DFT results

the elementary step Al(CH3)3I* + * → Al(CH3)2I* + CH3* on Al-terminated Al3Ti(110) was studied in harmonic transition-state theory on RPBE//rev-vdW-DF2 (remark: only an estimate, as no saddle converged), where its log10 of the forward rate constant in s⁻¹ (200 °C) equals 9.4, its log10 of the forward rate constant in s⁻¹ (300 °C) equals 10.1 and its log10 of the forward rate constant in s⁻¹ (400 °C) equals 10.6. A Ga atom (bonded to 4 O at 1.80 to 1.91 Å) in amorphous InGaZnO4 (cooled at 270 K/ps) (defect-free, quenched sample 2) was studied in r²SCAN (remark: such values missed their lab check; a learned potential made the glass), where its quadrupole coupling C_Q of ⁷¹Ga equals 19.8 MHz and its field-gradient asymmetry η equals 0.18. AlFI2 adsorbed on the Al/Rh-terminated RhAl(110) surface was studied in rev-vdW-DF2 (remark: a bond is so stretched that an adsorbate may be little more than its pieces; some starts fell apart, so it may be short-lived), where its shortest bond from adsorbate Al to surface Rh equals 2.42 Å, its shortest bond from adsorbate Al to surface Al equals 2.88 Å, its shortest bond from adsorbate I to surface Rh equals 2.74 Å, its shortest bond from adsorbate I to surface Al equals 2.94 Å and its Al-F bond length within the adsorbate equals 1.66 Å. the gas-phase reaction AlH2Cp → AlH + CpH was studied in ωB97M-V//PBE0-D3(BJ) (remark: this method missed its lab check on main-group barriers; a bond opens before this saddle, over an unknown barrier), where its activation enthalpy at 298 K (one step) equals 215.6 kJ/mol. Within r²SCAN, an O atom (bonded to 3 In and 1 Ga; 3.50 Å from the defect) at an O vacancy (charge 0; the missing O was bonded to 2 In and 1 Ga; nearest metals In at 1.6 Å, In at 1.8 Å, Ga at 2.2 Å, Ga at 3.6 Å and Ga at 3.7 Å) in amorphous ternary oxide containing indium and gallium in a mole ratio of 1 to 1 (remark: not checked against measurements; a learned potential made the glass; with the core hole its sign may differ) is found to have an initial-state O 1s binding-energy shift (relative to its element's mean in the defect-free film) of 0.39 eV and an initial-state O 1s binding-energy shift (relative to the same atom without the defect) of -0.21 eV. Within r²SCAN, an O atom (bonded to 2 Ga and 2 Zn; 3.90 Å from the defect) at interstitial H (charge -1; as a hydroxyl; nearest metals Ga at 2.2 Å, Ga at 2.4 Å, Zn at 2.4 Å, Zn at 2.6 Å and Zn at 2.7 Å) in amorphous ternary oxide containing gallium and zinc in a mole ratio of 1 to 1 (remark: such values missed their lab check; a learned potential made the glass; metals trap two of the electrons, and in HSE06 such forms are almost never as stable as charge +1; includes a lasting rearrangement of the glass; the sign means little, as η is near 1) is found to have a quadrupole coupling C_Q of ¹⁷O of 2.66 MHz and a field-gradient asymmetry η of 0.94. Within harmonic transition-state theory on RPBE//rev-vdW-DF2, SiF3* → SiF2* + F* on Mo(111) is found to have a log10 of the forward rate constant in s⁻¹ (200 °C) of 9.2, a log10 of the forward rate constant in s⁻¹ (300 °C) of 9.9, a log10 of the forward rate constant in s⁻¹ (400 °C) of 10.5 and a log10 of the backward rate constant in s⁻¹ (300 °C, per site at unit coverages) of 7.6. Within r²SCAN+rVV10, the reaction Hf-O + HF → Hf-F + H-O of one molecule with one Hf-O bond in amorphous Hf2Si2O5N2 (at one 1.89 Å bond picked as typical, with the attacked Hf bonded to 3 O and 2 N, and the leaving O to 1 Si and 1 Hf at an angle of 157° to the bond) (remark: this method missed its lab check on reaction energies; a learned potential made the glass; the search is unsure in glasses with a metal; the attacked bond doesn't fully break) is found to have a reaction energy (from the free gas and the empty glass, negative if favourable) of -0.35 eV. Within r²SCAN ΔSCF, interstitial Au in alpha-quartz SiO2 [P3221] (charge +1, atom: Si with 4 O at 1.59 to 1.69 Å, 2.9 Å from the defect) (remark: such values missed their lab check; the frozen core may make Si's shifts 10 to 20% too large) is found to have a core-level Si 2p binding-energy shift (relative to the perfect crystal) of 1.28 eV, an initial-state part of the Si 2p shift (relative to the perfect crystal) of 1.39 eV and a final-state (screening) part of the Si 2p shift (relative to the perfect crystal) of -0.11 eV. Within harmonic transition-state theory on rev-vdW-DF2, loss of the cyclic CCHCHCHCHCH ligand from adsorbed Ru(cyclo-CCHCHCHCHCH) to the Ru(10-15) surface, leaving Ru* (remark: this method missed its lab check on barriers; no saddle, and the path may rise further) is found to have a log10 of the forward rate constant in s⁻¹ (200 °C) of 9.4, a log10 of the forward rate constant in s⁻¹ (300 °C) of 9.9, a log10 of the forward rate constant in s⁻¹ (400 °C) of 10.3 and a log10 of the backward rate constant in s⁻¹ (300 °C, per site at unit coverages) of 9.3. WCl5 adsorbed on a full inhibitor layer of acetic acid (bound by AcOH + OH* → C2H3O2* + H2O; 5.4 per nm²) on amorphous Al2O3 with 7.2 OH per nm² (1.11 nm² cell) was studied in r²SCAN+rVV10 (remark: not checked against measurements; one patch of a glass that a learned potential made; the reference layer relaxed to a lower form; the slab has a lower form), where its molecular adsorption energy (negative if bound) equals -1.46 eV. Ga_Si in zincblende Ge0.5Si0.5 (ordered cell, defect charge -1, scattering by free carriers not included) was studied in r²SCAN + T-matrix and Boltzmann transport (remark: this method missed its lab check on dopants that give free carriers; the real, disordered material conducts heat much less well), where its lattice thermal conductivity at 300 K (1e17 defects/cm³) equals 128 W/(m K), its lattice thermal conductivity at 300 K (1e18 defects/cm³) equals 126 W/(m K), its lattice thermal conductivity at 300 K (1e19 defects/cm³) equals 114 W/(m K), its lattice thermal conductivity at 300 K (1e20 defects/cm³) equals 72.6 W/(m K) and its lattice thermal conductivity at 300 K (1e21 defects/cm³) equals 31.7 W/(m K). An In atom (bonded to 6 O; 3.47 Å from the defect) at interstitial H (charge +1; as a hydroxyl; nearest metals Ga at 2.4 Å, In at 2.5 Å, Ga at 2.5 Å, In at 2.5 Å and In at 2.6 Å) in amorphous In-Ga oxide (In:Ga = 3:1) was studied in r²SCAN (remark: such values missed their lab check, which had only other elements; a learned potential made the glass; the structure isn't a minimum in HSE06), where its quadrupole coupling C_Q of ¹¹⁵In equals -155 MHz and its field-gradient asymmetry η equals 0.43. Within rev-vdW-DF2 with HSE06 band edges, W_Ti in TiZrPb2O6 [R3m, #160] (using elemental reference phases for the atomic chemical potentials) (remark: not checked against measurements) is found to have a formation energy with Fermi level in mid gap of 2.11 eV and a most stable charge with Fermi level in mid gap of 2 e. B on Si's site next to C on Si's site in β-Si3N4 [P63/m] (charge 0, C1 symmetry, local vibrational mode: the 5th highest of 5, in a phonon gap) was studied in r²SCAN (remark: its lab check passed, but had no case like this; may lie within the host's longitudinal optical band), where its isotope shift of the harmonic wavenumber (¹⁰B in place of ¹¹B at the defect's B) equals 9.7 cm-1. the second transition state in the aqueous cleavage of the Ge-O bond of GeF3-OSiH3 (a cluster model of SiGe's oxide) by OH⁻ (3 further explicit waters, etchant at 1 mol/L, associative path; at this point: Ge-O forms) was studied in B3LYP-D4/C-PCM, where its Ge-O distance (bond to the leaving group) equals 1.789 Å, its magnitude of the imaginary frequency equals 89 cm-1, its Ge-O distance (forming bond) equals 2.980 Å and its angle between the forming bond and the bond to the leaving group equals 74 degrees. The initial uptake of MoO2Br2 with no inhibitor on TiN(111) bearing a full monolayer of O on the next N sites, one third of them capped with H, vs. amorphous SiO2 at 4.1 OH/nm² (precursor partial pressure 10 Pa) was studied in transition-state theory on rev-vdW-DF2//r²SCAN+rVV10 (no better than guessing on published processes) (remark: this method missed its lab check on sticking probabilities; first steps on ideal surfaces, not a film's selectivity; one patch of a glass that a learned potential made; the limits are for a further step that takes 1 s or no time; the slab has a lower form; this approach missed its lab check on selectivity; uptake on oxidised TiN may be too low), where its lower limit of log10 of the uptake rate on oxidised TiN over that on SiO2 (250 °C) equals -0.5, its lower limit of log10 of the uptake rate on oxidised TiN over that on SiO2 (400 °C) equals -0.3, its lower limit of log10 of the uptake rate on oxidised TiN over that on SiO2 (550 °C) equals -0.2, its upper limit of log10 of the uptake rate on oxidised TiN over that on SiO2 (250 °C) equals 6.5, its upper limit of log10 of the uptake rate on oxidised TiN over that on SiO2 (400 °C) equals 6.2 and its upper limit of log10 of the uptake rate on oxidised TiN over that on SiO2 (550 °C) equals 5.9. An O atom (of a hydroxyl; neighbours In at 2.08 Å (which has 5 O), In at 2.13 Å (6 O); H at 0.970 Å; 0.97 Å from the defect) at interstitial H (charge +1; as a hydroxyl; nearest metals In at 2.5 Å, In at 2.7 Å, Ga at 2.7 Å, In at 2.8 Å and In at 2.9 Å) in amorphous indium gallium zinc oxide with an atomic ratio of In:Ga:Zn = 10:1:1 was studied in LAK with a full core hole on r²SCAN geometries (remark: such values missed their lab check; a learned potential made the glass; includes a lasting rearrangement of the glass), where its shift of the onset of the O K-edge absorption (relative to the same atom without the defect) equals 2.15 eV and its shift of the centroid of the O K-edge absorption (relative to the same atom without the defect) equals 1.05 eV. An O atom (neighbours Ga at 1.90 Å (which has 5 O), Ga at 1.97 Å (3 O), Ga at 2.17 Å (5 O); 3.02 Å from the defect) at interstitial H (charge -1; as H on metal; nearest metals Ga at 1.5 Å, Ga at 2.3 Å, Ga at 3.0 Å, Ga at 3.4 Å and Ga at 3.5 Å) in Ga2O3 in the amorphous state was studied in HSE06 on r²SCAN geometries (remark: such values missed their lab check; a learned potential made the glass; usually not the lowest form at this charge; includes a lasting rearrangement of the glass), where its quadrupole coupling C_Q of ¹⁷O equals 3.90 MHz and its field-gradient asymmetry η equals 0.53. Within r²SCAN ΔSCF on r²SCAN+rVV10 geometries, a C atom (in C2H5S; bonded to 3 H and C) of the adsorbed product of the step OH* + EtSH → SEt* + H2O on (001)-oriented anatase TiO2 after surface hydroxylation (4.7 × 10¹⁴ terminal OH groups/cm²) (θ = 0.78 nm⁻²) (remark: its lab check passed, but had no case like this; the real surface's full reconstruction is left out; the product may have lower forms) is found to have a core-level C 1s binding energy (from the vacuum level of the adsorbate-free surface, calibrated to one measured line) of 289.83 eV. An O atom (bonded to 3 In at 2.11 to 2.18 Å) in In2O3 in the amorphous state (defect-free, melt-quenched sample 1) was studied in HSE06 on r²SCAN geometries (remark: such values missed their lab check; a learned potential made the glass), where its quadrupole coupling C_Q of ¹⁷O equals 4.73 MHz. Within r²SCAN-D4//PBE0-D3(BJ), the gas-phase reaction La(hfac)3 → La(hfac)2 + hfac (hfac: hexafluoroacetylacetonato) (remark: not checked against measurements) is found to have a bond dissociation enthalpy at 298 K of 431.5 kJ/mol. Within LC-ωPBE-D3(BJ)/SMD//B3LYP-D4, the oxidation of the Si–H bond in the SiGe cluster model Si(GeH3)(SiH3)(OH)–H by H2O2 in aqueous solution (3 additional explicit water molecules, 1 M etchant, stepwise oxidation) (remark: this method missed its lab check; in ωB97M-V/SMD it lies below a neighboring minimum, so is no barrier from that side) is found to have a Gibbs energy of the first transition state relative to the separated reactants (Si-O forms and H transfer, 25 °C) of 74.1 kJ/mol. a free-standing (011) film of 8 cation layers cut from monoclinic (P21/c) HfO2 (at +1.5% biaxial strain, bare) was studied in one-shot HSE06 on r²SCAN+rVV10 orbitals and geometries (remark: not checked against measurements), where its surface energy (mean of both faces, relative to the equally strained crystal) equals 1.54 J/m2, its energy relative to the bulk monoclinic (P21/c) phase without strain equals 472.4 meV per cation and its energy of the equally strained crystal that it was cut from relative to the bulk monoclinic (P21/c) phase without strain equals 9.6 meV per cation. Al(CH3)3 on a clean GaN(10-10) slab (intact molecule, surface coverage 1.01 nm^-2) was studied in rev-vdW-DF2//r²SCAN+rVV10 (remark: not checked against measurements; partly dissociated, with a bond stretched by over 18%; counts from the monomer, though the vapour can be largely dimers; at best metastable, as a reacted form is lower in r2SCAN+rVV10), where its adsorption energy (negative if bound) equals -2.15 eV. R3m InGaZnO4 with 11.1% of the Zn atoms replaced by Sb (1.4×10²¹ cm⁻³) (Ga and Zn ordered into separate layers, periodic impurities in the neutral charge state, lattice vectors from r2SCAN before doping, SOC off) was studied in HSE06 on r²SCAN geometries (remark: this method missed its lab check), where its optical effective mass along c (undoped host with as many electrons in rigid bands) equals 0.534 m_e and its optical effective mass perpendicular to c (undoped host with as many electrons in rigid bands) equals 0.424 m_e. the gas-phase reaction GeH3Br → GeH2Br + H was studied in a collision-limit estimate on ωB97M(2)//PBE0-D3(BJ) (remark: not checked against measurements), where its log10 of an upper bound on the high-pressure rate constant in s⁻¹ (200 °C) equals -21.1, its log10 of an upper bound on the high-pressure rate constant in s⁻¹ (300 °C) equals -14.4 and its log10 of an upper bound on the high-pressure rate constant in s⁻¹ (400 °C) equals -9.7. Within PBEsol on r²SCAN geometries, one impact of a neutral 8 eV He atom on clean W(100) (incident along the normal, on a line that passes 1.18 Å from W at the top and 1.37 Å from W 1.5 Å below the top, slab at 0 K, at the moment of the greatest force on the projectile) (remark: not checked against measurements; one trajectory, not a mean) is found to have a potential energy (relative to the slab at rest and the projectile far away) of 6.19 eV. polar o-ZrO2 with 6.25% of the cations replaced by Gd and 1.56% of the O sites left vacant as compensation (ε = 0% (biaxial), (111) film, Zr30Gd2O63 SQS supercell, uniform P reversal, spacer and polar layers trading places) was studied in r²SCAN+rVV10 (remark: not checked against measurements), where its switching barrier equals 20.7 meV per formula unit, its energy of the reversed state relative to the start, with the dopants left in place equals 5.6 meV per formula unit, its spontaneous polarization (half the charge switched along c) equals 47.7 μC/cm² and its spontaneous polarization (normal to the film) equals 27.7 μC/cm². the gas-phase reaction Si(CH3)2(N(CH3)2)2 + Si(O)(OSiH3)3 → Si(CH2)(CH3)(N(CH3)2)2 + Si(OH)(OSiH3)3 (second reactant: a molecular model of a non-bridging oxygen, which is an Si-O radical; surface modeled: silica) was studied in ωB97X-D3(BJ), where its C-H distance (reacting bond in the first reactant) equals 1.10 Å, its C-H Mayer bond order (reacting bond in the first reactant) equals 0.92 and its Hirshfeld charge on the C at the reaction site in the first reactant equals -0.24 e. O-substituted N site in an a-ZrO2 stack with TiN(001) electrodes on both sides and 5.2 more O per square nanometre (interface 1, electrode-side interfacial plane, coordination 5 Ti, 8.6×10^13 cm^-2) was studied in HSE (remark: one site in one model; not checked against measurements), where its formation energy at the electrode's Fermi level (against O2 molecules and N2 molecules) equals -2.54 eV. the gas-phase dissociative ionization e⁻ + Ge(OH)(OtBu) → Ge(OtBu)⁺ + OH + 2 e⁻ was studied in r²SCAN-D4//ωB97X-D3(BJ) (remark: not checked against measurements), where its thermochemical threshold energy at 0 K equals 10.64 eV.